Simulation summary

- Y₃ScIn₄Al₄N₁₂ (No. 156): PBE0+D3(BJ) (remark: doubtful: it includes the strain energy of another functional's geometry) formation energy referenced to the P3m1 phases of ScInAlN₃ and YInAlN₃ 7.998 meV/atom